First-principles data

[DD-PBE0 on HSE06 geometries] monoclinic Ga₂O₃, strontium dopant on a gallium site, charge 0, spin 1/2, on the Ga site with 6 O at a mean 2.00 Å, about C1 symmetry, nucleus: Ga with 6 O at 1.93 to 2.08 Å, 3.25 Å from the atom with the most spin (remark: a lower, rearranged state exists): e²qQ/h for ⁶⁹Ga = 9.44 MHz, ∫(ρ↑ − ρ↓) dV over the atom's Voronoi cell = -0.003 electrons
[r2SCAN on HSE06 geometries] GaN, manganese-vacancy pair (Mn_Ga–Va_N), charge 0, spin 5/2, about Cs symmetry, nucleus: Ga with 4 N at 1.92 to 1.96 Å, 3.29 Å from the atom with the most spin, mean of 2 alike: e²qQ/h for ⁶⁹Ga = -7.37 MHz, ∫(ρ↑ − ρ↓) dV over the atom's Voronoi cell = 0.008 electrons